Simulation summary

Task: estimate the PBE result for a (110)-oriented surface of Cs2TlFeF6 (cesium thallium iron fluoride) [Fm-3m, cubic] (13.3 Å film).
Answer: largest local spin magnetic moment μ_spin 3.861 Bohr magnetons

Q: What does r2SCAN give for the Tb-Y-Ga compound TbYGa4 [P6/mmm, hexagonal]?
A: The largest local spin magnetic moment μ_spin is 6.020 Bohr magnetons.

Task: estimate the PBE result for Ce2Ni5Cu5 [Amm2].
Answer: largest local spin magnetic moment μ_spin 0.258 Bohr magnetons

Task: estimate the PBEsol result for the (110) surface of Fe2CoNi [Pmmm] (6.1 Å film).
Answer: largest local spin magnetic moment μ_spin 2.687 Bohr magnetons

Task: estimate the PBE result for a neutral Hf vacancy (site 1 of 2) in GeHf3O8 [C2] (24-atom cell).
Answer: largest local spin magnetic moment μ_spin 0.370 Bohr magnetons

Q: What does r²SCAN+rVV10 give for VOBr (vanadium(III) oxybromide) [Pmmn, orthorhombic]?
A: The largest local spin magnetic moment μ_spin is 1.515 Bohr magnetons.

Q: What does HSE06 give for the point defect Sn_As in Mg3AsSb [Pm, monoclinic] (1 in 6)?
A: The largest local spin magnetic moment μ_spin is 0.261 Bohr magnetons.

Q: What does PW91+U give for the La-Gd-Pt-Bi compound LaGdPt2Bi2 [P-4m2, tetragonal]?
A: The largest local spin magnetic moment μ_spin is 6.901 Bohr magnetons.

Q: What does LDA give for the CrGeTe2(100) surface [Pnnm, orthorhombic] (6.8 Å film)?
A: The largest local spin magnetic moment μ_spin is 3.713 Bohr magnetons.

Q: What does PBEsol give for ilmenite-type MnNiO3 (remark: not the ground state; doubtful)?
A: The largest local spin magnetic moment μ_spin is 2.858 Bohr magnetons.
In the lab, it shows an ordered moment of 2.2 μB (for Mn, neutron diffraction).

Task: estimate the r2SCAN result for a two-dimensional crystal of Na2ReI3Br3.
Answer: largest local spin magnetic moment μ_spin 2.518 Bohr magnetons

Task: estimate the LDA result for a two-dimensional crystal of CdFeBr4 (cadmium iron bromide).
Answer: largest local spin magnetic moment μ_spin 3.463 Bohr magnetons

Task: estimate the r2SCAN result for the point defect V_Al× (next to 3 As and 1 P) in In2Al2P3As [R3m, rhombohedral] (32-atom cell).
Answer: largest local spin magnetic moment μ_spin 0.150 Bohr magnetons

Task: estimate the LDA result for a (100)-oriented surface of LiMnPO4 (LMP) [I-4, tetragonal] (9.7 Å film).
Answer: largest local spin magnetic moment μ_spin 4.560 Bohr magnetons

Task: estimate the r²SCAN+D4 result for the point defect H_i× in Ba4ICl7 [Pm, monoclinic] (24-atom cell) (remark: doubtful: differences from other cells or methods may come from unequal k-meshes, smearings or other settings).
Answer: largest local spin magnetic moment μ_spin 0.642 Bohr magnetons

Q: What does LDA give for a (110) slab of Cu (copper) (about 10 Å thick, with Ni for the outermost Cu)?
A: The largest local spin magnetic moment μ_spin is 0.295 Bohr magnetons.